First-principles data

Within r²SCAN, Zn₂AuAgBa (space group Imm2, no. 44) is found to have a theoretical VBM–CBM gap of 0.00 eV.
Within HSE, NiYBaTe₃ (space group C2/m, no. 12) is found to have a theoretical VBM–CBM gap of 0.67 eV.
Within r²SCAN, InPd₆Te₂ (space group P6̄2m, no. 189) is found to have a theoretical VBM–CBM gap of 0.00 eV.
Within r²SCAN, La2AuO2 (space group I4/mmm) is found to have a theoretical VBM–CBM gap of 0.00 eV.